compound & symmetry & case & theory & remark & result \\
\hline
SSbSc$_2$ & R$\bar{3}$m, rhombohedral & - & SevenNet-l3i5 (machine-learned potential) & - & ΔH$_f$ -1.43 eV per atom \\
C$_2$S$_2$Sc$_3$Y & P3m1, trigonal & neutral Sc vacancy (site 3 of 3), 32-atom supercell & PBEsol & - & electronic DOS in a window of about ±0.4 eV centered on the Fermi energy 0.353 states/eV per atom \\
Ca$_6$O$_8$Sn & Fm$\bar{3}$m, cubic & Bi at the Sn position, sublattice concentration 1/4 & SCAN+rVV10 & - & M$_{tot}$ per cell 1 μB; max. atomic spin moment m$_s$ 0.190 μB \\
(010) NbPRu surface & Pnma, orthorhombic & 5.6 Å slab & WC & doubtful: it includes the strain energy of another functional's geometry & γ$_{surf}$ 2.91 J/m^2 \\
(100) Au$_2$BaBiIn surface & I$\bar{4}$m2, tetragonal & 4.7 Å slab & r2SCAN & - & work function φ 3.44 eV \\
(100) Al$_2$FeMn surface & I$\bar{4}$m2, tetragonal & 7.2 Å slab & LDA & doubtful: it includes the strain energy of another functional's geometry & γ$_{surf}$ 2.40 J/m^2 \\
(11$\bar{2}$0) Cd$_3$MgSTe$_3$ surface & P3m1, trigonal & 4.5 Å slab & HSE06 & - & ionization potential (IP) 6.20 eV \\
Cu$_5$Gd & F$\bar{4}$3m, cubic & - & PBEsol & - & electronic DOS in a window of about ±0.4 eV centered on the Fermi energy 0.485 states/eV per atom; spin polarization near the Fermi level -10.03 %; max. atomic spin moment m$_s$ 6.822 μB \\